With rev-vdW-DF2, we obtain for the band of the Si-Cl stretch of Cl bonded to Si (mixed with the motion of the slab's own bonds; one mode per cell) at the reacting site after the step HfCl4 → HfCl3* + Cl* on bare Si(100), with buckled dimers (p(2×2)) (1.2 nm² cell) (remark: the product may have lower forms) a harmonic wavenumber of 503 cm-1. With DFT-r2SCAN, we obtain for N on O's site next to interstitial Na in alpha-quartz SiO2 (P3221) (charge +1, C1 symmetry, local vibrational mode: the highest of 2, an asymmetric Si-N-Si stretch, in a phonon gap) (remark: its lab check passed, but had no case like this) a harmonic wavenumber of 1021 cm-1, a harmonic wavenumber (¹⁵N in place of ¹⁴N at the defect's N) of 1014 cm-1 and a harmonic wavenumber (¹⁸O in place of ¹⁶O at a nearby O) of 1012 cm-1.